| crystal | system | method | remark | result |
|---|---|---|---|---|
| P-4m2 GaAlAs2 with 6.8×10²⁰ Si atoms/cm³ occupying 6.25% of the Al positions | ordered alloy phase, periodic dopants in the neutral charge state, undoped r2SCAN lattice vectors, spin-orbit effects omitted | TASK on r2SCAN geometries | not checked against measurements; the sampled k-points may miss some valleys | Fermi energy above the conduction band edge for jellium doping of the pure host to the same electron density 0.459 eV |
| α-Ga2O3 (R-3c) doped with H on 2.08% of the O sites (1.3×10²¹ cm⁻³) | periodic charge-neutral doping, pristine r2SCAN lattice constants, SOC not included | TASK on r2SCAN geometries | not checked against measurements | rigid-band Fermi level above the CBM of the pristine host at the same electron density 1.208 eV; rigid-band DOS at EF of the host at the same n-type carrier concentration 2e+21 per eV per cm³ |
| Zn2SnO4 (P4122) with In on 3.12% of the Zn sites (7.7×10²⁰ cm⁻³) | periodic array of neutral dopants, site beside 6 O, at the undoped r2SCAN lattice, site symmetry 2, no spin-orbit coupling | TASK on r2SCAN geometries | not checked against measurements; another form is close in energy, and other methods may prefer it | Fermi energy above the conduction band edge for jellium doping of the pure host to the same electron density 0.893 eV |
| Al-doped wurtzite CdS (P6₃mc) with Al on 1.39% of the Cd sites (2.8×10²⁰ cm⁻³) | periodically repeated neutral impurity, at the pure host's r2SCAN+rVV10 lattice constants, SOC not included | TASK on r2SCAN geometries | not checked against measurements | rigid-band Fermi level above the CBM of the pristine host at the same electron density 0.571 eV; rigid-band DOS at EF of the host at the same n-type carrier concentration 8.9e+20 per eV per cm³ |
| InGaZnO4 (space group R3m) doped with 1.4×10²¹ cm⁻³ Sc on 11.1% of the Zn sites | Ga and Zn on separate crystal planes, periodically arranged neutral dopants, cell fixed to the undoped r2SCAN one, spin-orbit interaction omitted | HSE06 on r2SCAN geometries | not checked against measurements | Fermi level relative to the conduction band minimum 1.342 eV |
| Ga-site-doped GaSb (F-43m) with 5.5×10²⁰ Ge atoms per cm³ (3.12% of that sublattice) | periodically repeated neutral impurity, at the pure host's r2SCAN+rVV10 lattice constants, SOC not included | r2SCAN | not checked against measurements; the sampled k-points may miss some valleys | Fermi energy above the conduction band edge for jellium doping of the pure host to the same electron density 0.539 eV |